Computed values

DFT-LDA run on ScGaN2 (R-3m), (11-20) surface, 6.2 Å film finished: E_vac − E_VBM = 4.3 eV
DFT (PBEsol) run on CdZnO2 (Pmc21), (010) surface, 12.0 Å film finished: E_vac − E_VBM = 5.6 eV
HSE06+D3(BJ) run on In2Ga2Se3Te, arsenic at the selenium position (site 3 of 3) in a sheet, x_As = 8.33% (remark: doubtful) finished: E_vac − E_VBM = 5.7 eV
PBE+D3 run on monoclinic ordered Cd0.5Zn0.5Br2 (C2/m), ultrathin sheet, layer count 1 finished: E_vac − E_VBM = 7.2 eV